Task: estimate the SevenNet-0 (machine-learned potential) result for a neutral In-site vacancy (site 2 of 3) in Ga₃In₃N₄As₂ in P3m1, trigonal (36-atom cell, from the pure elements).
Answer: defect formation energy -0.09 eV

Q: What does PBEsol give for a neutral Ti-site vacancy (next to 12 Fe and 4 Ti) in PtFe₈Ti₃ in P3m1, trigonal (36-atom cell, from the pure elements) (remark: doubtful)?
A: The defect formation energy is 4.03 eV.

Q: What does r²SCAN give for a neutral Li-site vacancy in HgLi₂Br₄ in P4̄2m, tetragonal (28-atom cell, from the pure elements)?
A: The defect formation energy is 4.52 eV.

Q: What does HSE06+D3(BJ) give for neutral interstitial Cl in RhTe₆Cl₃ in R3̄c, rhombohedral (40-atom cell, from the pure elements) (remark: doubtful: it includes the strain energy of another functional's geometry)?
A: The defect formation energy is 0.28 eV.

Task: estimate the r²SCAN result for a neutral Y-on-Mn antisite in BaYMnS4 in P21/m (28-atom cell, from the pure elements).
Answer: defect formation energy -2.06 eV

Task: estimate the r²SCAN result for a neutral Pt-site vacancy in Pd₂PtFe in P4/mmm, tetragonal (32-atom cell, from the pure elements).
Answer: defect formation energy 1.77 eV

Q: What does r²SCAN give for a neutral Te antisite on the S site (site 1 of 2) in Sn₄S₆SeTe in R3m, rhombohedral (24-atom cell, from the pure elements)?
A: The defect formation energy is 0.84 eV.

Task: estimate the MACE-MPA-0 (machine-learned potential) result for a neutral Ta antisite on the La site (site 2 of 2) in TaLa₂KO₆ in R3, rhombohedral (30-atom cell, from the pure elements).
Answer: defect formation energy 3.52 eV

Task: estimate the optPBE-vdW result for a neutral O vacancy in CaY2AlO in P4/mmm (30-atom cell, from the pure elements) (remark: doubtful: it includes the strain energy of another functional's geometry).
Answer: defect formation energy 7.26 eV

Q: What does PET-MAD-S 1.6 (machine-learned potential) give for a neutral Ge-on-Pd antisite (10-fold site) in Ca2Pd6Ge3 in P31m (33-atom cell, from the pure elements)?
A: The defect formation energy is 0.14 eV.

Task: estimate the r2SCAN+D3(BJ) result for a neutral C vacancy in V2CS2 in P-3m1 (35-atom cell, from the pure elements).
Answer: defect formation energy 1.67 eV

Q: What does PET-MAD-S 1.6 (machine-learned potential) give for a neutral Pt antisite on the Au site (next to 5 Ag, 7 Au and 1 Pt) in Ag₆Au₈Pt in R3̄, rhombohedral (30-atom cell, from the pure elements)?
A: The defect formation energy is 0.15 eV.

Q: What does r2SCAN+D3(BJ) give for a neutral Ga-site vacancy in GaIn₂Te₂Se in I4mm, tetragonal (30-atom cell, from the pure elements) (remark: doubtful: it includes the strain energy of another functional's geometry)?
A: The defect formation energy is 0.00 eV.

Q: What does LAK give for a neutral Sn vacancy (next to 3 Ge and 1 Si) in Sn2GeSi9 in P3m1 (48-atom cell, from the pure elements) (remark: doubtful: it includes the strain energy of another functional's geometry)?
A: The defect formation energy is 1.36 eV.

Task: estimate the r²SCAN result for a neutral Ga-site vacancy in Ga₂PdHf₆ in P6̄2m, hexagonal (27-atom cell, from the pure elements).
Answer: defect formation energy 3.52 eV

Q: What does SCAN+rVV10 give for a neutral Rh vacancy (site 2 of 2) in Rh2PtAl in I-4m2 (32-atom cell, from the pure elements)?
A: The defect formation energy is 0.72 eV.

Q: What does r²SCAN give for a neutral Ti-site vacancy (4-fold site) in ZnTi₄N₂ in Cmcm, orthorhombic (42-atom cell, from the pure elements)?
A: The defect formation energy is 4.80 eV.

Q: What does PET-OMat-S (machine-learned potential) give for a neutral Se antisite on the W site (site 3 of 3) in W₂SeTe₃ in P6̄m2, hexagonal (48-atom cell, from the pure elements) (remark: doubtful: it includes the strain energy of another functional's geometry)?
A: The defect formation energy is 2.38 eV.

Q: What does HSE06 give for a neutral S-site vacancy (site 7 of 8) in MoNb₂SnS₈ in P3m1, trigonal (36-atom cell, from the pure elements) (remark: doubtful: it includes the strain energy of another functional's geometry)?
A: The defect formation energy is 2.80 eV.

Task: estimate the PBEsol result for a neutral B-site vacancy (next to 3 Fe and 6 Ni) in NiFeB in Pmma, orthorhombic (36-atom cell, from the pure elements).
Answer: defect formation energy 1.48 eV

Q: What does PBEsol give for a neutral Cd-site vacancy (site 3 of 3) in ZnCd₅S₆ in R3, rhombohedral (24-atom cell, from the pure elements) (remark: doubtful)?
A: The defect formation energy is 4.04 eV.

Task: estimate the HSE06 result for a neutral Ni vacancy in Ru2NiCuAl2 in P4mm (24-atom cell, from the pure elements) (remark: doubtful: it includes the strain energy of another functional's geometry).
Answer: defect formation energy 1.29 eV

Q: What does HSE06 give for a neutral Cu-site vacancy in Cu₄PtMg in F4̄3m, cubic (24-atom cell, from the pure elements) (remark: doubtful: it includes the strain energy of another functional's geometry)?
A: The defect formation energy is 0.51 eV.

Task: estimate the HSE06 result for a neutral Hg antisite on the Zn site (site 4 of 5) in Zn₅Hg₃S₄Se₄ in Pm, monoclinic (32-atom cell, from the pure elements) (remark: doubtful: it includes the strain energy of another functional's geometry).
Answer: defect formation energy 1.35 eV